{"formula": "TiNbN2 (001)", "sg": "I4_1/amd", "case": "10.7 Å slab", "xc": "DFT (LDA)", "remark": "doubtful: it includes the strain energy of another functional's geometry", "specific surface energy [J/m^2]": 1.68}
{"formula": "TiSiO4", "sg": "Cmmm", "case": "(010) surface, 15.6 Å film", "xc": "PBE+U", "remark": "doubtful: it includes the strain energy of another functional's geometry", "specific surface energy [J/m^2]": 1.18}
{"formula": "C40 niobium disilicide (0001)", "sg": "P6_222", "case": "6.6 Å slab", "xc": "DFT (PBE)", "remark": "doubtful: it includes the strain energy of another functional's geometry", "specific surface energy [J/m^2]": 2.26}
{"formula": "ordered ZnS0.75Se0.25 (11-20)", "sg": "P3m1", "case": "5.7 Å slab", "xc": "DFT (LDA)", "specific surface energy [J/m^2]": 0.58}
{"formula": "TiCuAl3 (11-20)", "sg": "P3m1", "case": "8.3 Å slab", "xc": "DFT (PBEsol)", "specific surface energy [J/m^2]": 1.41}
{"formula": "hcp Ge", "sg": "P63/mmc", "case": "(0001) surface, 12.5 Å film", "lab value": "Ge (Fd-3m): surface energy 1.06 J/m² ({111} implied)", "xc": "PET-OMat-S (machine-learned potential)", "specific surface energy [J/m^2]": 0.37}
{"formula": "GaAl2As3", "sg": "P3m1", "case": "(11-20) surface, 10.1 Å film", "xc": "DFT (r2SCAN)", "specific surface energy [J/m^2]": 0.82}
{"formula": "CoNiB2 (010)", "sg": "Amm2", "case": "7.2 Å slab", "xc": "PET-OMat-S (machine-learned potential)", "specific surface energy [J/m^2]": 2.74}
{"formula": "orthorhombic magnesium silicon nitride (010)", "sg": "Pna2_1", "case": "16.2 Å slab", "xc": "DFT (LDA)", "remark": "doubtful: it includes the strain energy of another functional's geometry", "specific surface energy [J/m^2]": 2.33}
{"formula": "KO3Br (11-20)", "sg": "R3m", "case": "6.0 Å slab", "xc": "PBE+D3(BJ)", "remark": "doubtful: it includes the strain energy of another functional's geometry", "specific surface energy [J/m^2]": 0.26}
{"formula": "chalcostibite copper antimony disulphide (100)", "sg": "Pnma", "case": "9.0 Å slab", "xc": "DFT (r2SCAN)", "specific surface energy [J/m^2]": 0.46}
{"formula": "ordered Mg0.5Zn0.5O (001)", "sg": "I4_1/amd", "case": "8.6 Å slab", "xc": "DFT (PBEsol)", "remark": "doubtful: it includes the strain energy of another functional's geometry", "specific surface energy [J/m^2]": 0.91}
{"formula": "ordered Hg0.8Zn0.2Se (11-20)", "sg": "R3m", "case": "4.4 Å slab", "xc": "revTPSS", "remark": "doubtful: it includes the strain energy of another functional's geometry", "specific surface energy [J/m^2]": 0.10}
{"formula": "In2AlAs2Sb (100)", "sg": "Imm2", "case": "4.3 Å slab", "xc": "PW91", "remark": "doubtful: it includes the strain energy of another functional's geometry", "specific surface energy [J/m^2]": 0.38}
{"formula": "M'-yttrium orthotantalate (010)", "case": "11.1 Å slab", "xc": "PET-OMAD-S (machine-learned potential)", "specific surface energy [J/m^2]": 0.74}
{"formula": "CoCrSi2 (100)", "sg": "P2_1", "case": "13.7 Å slab", "xc": "DFT (PBE)", "specific surface energy [J/m^2]": 2.44}